DFT results

The (101) surface of MoIr [P4/mmm] (8.9 Å film) was studied in r2SCAN+D3(BJ)-ATM, where its surface energy equals 3.0 J/m2.
Within SCAN, the (010) surface of Mg6SSe5 [C2/m] (17.2 Å film) (remark: doubtful: it includes the strain energy of another functional's geometry) is found to have a surface energy of 0.8 J/m2.
Within vdW-DF3-opt1, the (11$\bar{2}$0) surface of CoCuIn$_3$ [P3m1] (6.6 Å film) (remark: doubtful: it includes the strain energy of another functional's geometry) is found to have a surface energy of 1.1 J/m2.
Within WC, the (001) surface of Mg$_2$NF [I4$_1$/amd] (10.0 Å film) (remark: doubtful: it includes the strain energy of another functional's geometry) is found to have a surface energy of 0.9 J/m2.